Computed values

Formula; Space group; System; Functional; Remark; Defect formation enthalpy ΔH_f [eV]
Cu3 In7; Im-3m; neutral Cu-on-In antisite defect (4-fold site), 40-atom cell, Cu-rich; HSE06 hybrid DFT; doubtful: it includes the strain energy of another functional's geometry; 0.3
zirconium monotelluride; -; neutral Te vacancy in a sheet, 36-atom cell, Zr-rich; PET-OMat-S (machine-learned potential); -; 1.3
C1 Co2 Hf1 Si1; Cmcm; neutral O interstitial, 30-atom cell, from the pure elements; r2SCAN meta-GGA; doubtful; 0.6
S2 Se1 Te1 Zn4; I-4; neutral Li interstitial, 32-atom cell, from the pure elements; r²SCAN+SOC; doubtful: it includes the strain energy of another functional's geometry; 1.0
Cu6 Ga6 Zr1; C2/m; neutral Cu-on-Ga antisite defect (site 3 of 3), 26-atom cell, from the pure elements; DFT (PBEsol); -; 0.5
Ga9 Hf2 Sc1; P4/mmm; neutral Sc vacancy, 48-atom cell, from the pure elements; r2SCAN meta-GGA; -; 2.2
Br2 Cl4 Ge1 Rb2; I4/mmm; neutral Cl vacancy, 36-atom cell, from the pure elements; GAM; doubtful: it includes the strain energy of another functional's geometry; 1.3
Fe2 O9 Sn1 Sr3; P-3; neutral Sr vacancy (site 2 of 2), 45-atom cell, from the pure elements; r²SCAN+rVV10; doubtful: it includes the strain energy of another functional's geometry; 9.0
K2 Te2 Zn1; C2/c; neutral Zn vacancy, 30-atom cell, from the pure elements; HSE06 hybrid DFT; doubtful: it includes the strain energy of another functional's geometry; 3.2
C1 S4 Se3 Y8; R-3m; neutral C-on-S antisite defect (site 2 of 2), 32-atom cell, from the pure elements; DFT-LDA; doubtful: it includes the strain energy of another functional's geometry; 3.6
Fe1 P1 Se1; P21/c; neutral Fe vacancy, 48-atom cell, from the pure elements; r²SCAN+rVV10; doubtful: it includes the strain energy of another functional's geometry; 2.8
YPt6Ga; P4/mmm; neutral Ga-on-Y antisite, 32-atom cell, from the pure elements; r²SCAN+SOC; doubtful: it includes the strain energy of another functional's geometry; 2.7
Al1 Cs1 Te3; P21/c; neutral Te interstitial, 40-atom cell, from the pure elements; DFT (PBEsol); -; 0.5
Co2 Si3 W1; P-4m2; neutral Co vacancy, 24-atom cell, from the pure elements; r2SCAN meta-GGA; -; 3.6
BaLaAl2O6; Fm-3m; neutral La vacancy, 40-atom cell, from the pure elements; r²SCAN+D3(BJ)-ATM; -; 13.9
Nb2 Ni1 Si2; Immm; neutral Nb vacancy, 35-atom cell, from the pure elements; SevenNet-l3i5 (machine-learned potential); -; 2.2
Y6ScAlN8; P2/m; neutral Y vacancy (site 3 of 4), 32-atom cell, from the pure elements; SOGGA; doubtful: it includes the strain energy of another functional's geometry; 8.8
Cd3 Mg3 Se8 Zn2; P-4; neutral Se vacancy (next to 2 Cd, 1 Mg and 1 Zn), 32-atom cell, from the pure elements; r2SCAN meta-GGA; -; 3.1
C2 In1 Nb4 Si1; P-6m2; neutral In vacancy, 32-atom cell, from the pure elements; SevenNet-l3i5 (machine-learned potential); -; 1.8
Pd1 Pt4 Ru1; P4/mmm; neutral Pd vacancy, 54-atom cell, from the pure elements; HSE06 hybrid DFT; doubtful: it includes the strain energy of another functional's geometry; 1.2
Ti1 W6; R-3m; neutral W-on-Ti antisite defect, 28-atom cell, Ti-rich; r2SCAN meta-GGA; doubtful; 0.4
Bi1 S2 Sc1; P1; neutral S vacancy (site 2 of 4), 32-atom cell, from the pure elements; DFT-LDA; doubtful: it includes the strain energy of another functional's geometry; 2.4
YRuAl11; P-1; neutral Al vacancy (next to 10 Al), 26-atom cell, from the pure elements; DFT (PBEsol); -; -0.1
In2 O1 Sc6; Fm-3m; neutral In interstitial, 36-atom cell, from the pure elements; r2SCAN meta-GGA; -; 2.7